Calculated properties

We ran r²SCAN (CP2K, on a learned potential's structure, f shell: True) on a Σ11(113) grain boundary in Ir with Si in hole 1 and B in hole 2 and B in hole 3, in a 2-fold cell and found that its area-specific resistance is 1.045 fΩ m².
We ran HSE on Ga migration in the +1 charge state along the O-Si⁴⁺-O path at the Si(110)/SiO2 interface (model E, around site 18, Si-O-Si angles 146° and 124°) and found that its form. energy (ref. atom in c-Si and same-charge host) is 2.32 eV.
We ran r²SCAN on sample 3 of the Si0.5Ge0.5/amorphous Ti0.33(Si,Ge)0.67 junction with Sn in place of Si at site 2 of plane 4 (coordination shell: 4 Si) and found that its change in volume relative to the undoped structure is 7.59 Å^3, its energy change remaining after removal of the dopant is 0.00012 eV and its residual volume change after dopant removal (absolute value) is 0.13 Å^3.
When S for Ge in the film (site 3, with 4 Ti and 3 Si as neighbours) at a contact of amorphous Ti0.50(Si,Ge)0.50 on Si0.5Ge0.5, wide sample 3 is calculated with a tunnelling model on HSE06 with spin–orbit coupling, the log10 of the specific contact resistivity in Ω·cm² is -8.85.
We ran r²SCAN (our DFT code, on a learned potential's structure, mesh ang: 24) on a Σ19(116) grain boundary in W with substitutional Cl at the loose site and found that its E_seg per defect is -3.08 eV.
We ran r²SCAN on Ga for Si in the film (site 5, with 6 Ti and 2 Si as neighbours) at a contact of amorphous Ti0.50Si0.50 on Si, sample 6 and found that its change in volume relative to the undoped structure is 0.879 Å^3, its energy change remaining after removal of the dopant is 0.00053 eV and its residual volume change after dopant removal (absolute value) is 0.14 Å^3.
When a (20-23) grain boundary in ruthenium with oxygen occupying interstitial position 1 is calculated with LDA (CP2K, on a learned potential's structure), the area-specific resistance is 0.714 fΩ m².
We ran r²SCAN on substitutional In on Si site 2 (1 Ti and 4 Si neighbors) in layer 2 of the a-Ti0.50Si0.50/Si interface (sample 7) and found that its change in volume relative to the undoped structure is -1.20 Å^3, its energy change remaining after removal of the dopant is 0.00064 eV and its residual volume change after dopant removal (absolute value) is 0.12 Å^3.
We ran r²SCAN (our DFT code, free layers: 2, k points: 12, layers: 4) on an O adlayer on a monolayer Tc film on Rh(111) under an imposed strain of +5.5% and found that its adsorption energy of oxygen at a coverage of 1/4 ML is -4.20 eV and its adsorption energy of oxygen on increasing the coverage from 1/4 to 1/2 ML is -3.81 eV.
When atomic oxygen on the Co(0001) surface following a 30 L O2 exposure at 400 K is calculated with the mean of r²SCAN and BEEF-vdW (remark: a bulk oxide is more stable), the chemisorption energy of the last oxygen atoms added is -2.20 eV and the average O adsorption energy is -2.46 eV.
We ran CCSD(T) at the basis limit on H3Si-SiH3 bond activation by insertion of Ga(CH3) and found that its energy of the insertion transition state relative to the free reactants is 95.20 kJ/mol, its E(products) − E(reactants) is -80.48 kJ/mol and its singlet-to-triplet excitation energy of the inserting species is 222.51 kJ/mol.
When an O adlayer on a monolayer Pd film on Ru(0001) under an imposed strain of -1.3% is calculated with BEEF-vdW (Quantum ESPRESSO, free layers: 2, k points: 12, layers: 4), the adsorption energy of oxygen at a coverage of 1/4 ML is -0.53 eV.